Computed values

elementary step Mo(CH<sub>2</sub>CHCCH<sub>2</sub>)* + * → Mo* + CH<sub>2</sub>CHCCH<sub>2</sub>* on Mo(110)
functional: rev-vdW-DF2
molybdenum-carbon distance in the activated complex (bond being broken): 3.82 angstrom
rigid-slab imaginary frequency at the first-order saddle point, given as a positive number: 58 cm-1
net atomic Bader charges summed over the adsorbate in the transition state: -1.42 e
ZPVE correction to the forward barrier height: 0.00 eV